ordered AuAlSe0.5S1.5 in P1, No. 1
functional: rMS-RPBEl
volume: 20.0 Å³ per atom

Rb2NaInBr4 in P2/m, No. 10
functional: DFT-PBEsol
lowest optical phonon at the zone centre (negative if imaginary): 27.71 cm⁻¹
mean electronic relative permittivity: 3.322
long-wavelength refractive index (mean over directions): 1.823

Al4SiC4 in P63mc, No. 186, +1.5% biaxial strain in the (0001) plane, other dimensions held
functional: DFT-HSE06
mean distance to the nearest neighbour: 1.947 Å
shortest distance from C to its first shell of neighbours: 1.862 Å
longest distance from C to its first shell of neighbours: 2.168 Å

CdI2-type SnSe2, +3% biaxial strain in the (0001) plane
functional: r²SCAN+D3(BJ)
lowest optical phonon at the zone centre (negative if imaginary): 125.1 cm⁻¹

GdScO2 in R-3m, at 8 GPa
functional: SCAN+rVV10
volume: 16.1 Å³ per atom

HfZr4VN6 in P3m1, No. 156
functional: DFT-HSE06
remark: not the ground state; doubtful
computed band gap: 0.00 eV

Ca2Pd3Si in R-3m, No. 166, +1% biaxial strain in the (11-20) plane
functional: DFT-r2SCAN
lattice constant a: 5.633 Å
lattice constant c: 12.16 Å
density: 6.428 g/cm³
mean distance to the nearest neighbour: 2.717 Å
shortest distance from Ca to its first shell of neighbours: 2.964 Å
longest distance from Ca to its first shell of neighbours: 3.383 Å

Mg5PdAl in P4/mmm, on the lattice of Mg5PdIn
functional: HISS
computed band gap: 0.00 eV

Y2AgF8 in C2/m
functional: PET-MAD-S 1.6 (machine-learned potential)
formation energy: -3.55 eV per atom

GaAlAsBi in R3m
functional: TASK
density of states within about 0.2 eV of the Fermi level: 0.029 states/eV per atom

Zr5Mo in Cmmm, No. 65
functional: DFT-PBEsol
volume: 20.9 Å³ per atom

NaCO3 in R-3c, No. 167
functional: DFT-HSE06
volume: 13.0 Å³ per atom